Calculated properties

Sr2CuPbTe4 [P2/m] by optB88-vdW (remark: doubtful: it includes the strain energy of another functional's geometry) => formation energy -0.83 eV/atom
ordered CdS0.25Se0.5Te0.25 [P2/m] by SCAN (remark: doubtful: it includes the strain energy of another functional's geometry) => formation energy -0.50 eV/atom
ordered AgAl0.5Ga0.5S1.5Te0.5 [P1] by MACE-MPA-0 (machine-learned potential) => formation energy -0.54 eV/atom
K4IBrCl2F4 [Amm2] by r²SCAN => formation energy -2.03 eV/atom
PbZrO3 (lead zirconate) [P21/m] by GGA-PBEsol => formation energy -2.52 eV/atom
Sr2ZnTeO6 [C2/m] by r²SCAN => formation energy -2.23 eV/atom
CaPt2Ge2 [I4/mmm] by DFT-LDA => formation energy -0.76 eV/atom
AgRhPdZn [F-43m] by HSE => formation energy -0.18 eV/atom